Simulation summary

Q: What does PET-MAD (a learned potential) give for a Σ9(221) boundary in copper with carbon occupying interstice 1 in a simulation cell 2 times the base size?
A: The E_seg per defect is -0.759 eV and the grain boundary expansion is 0.356 Å.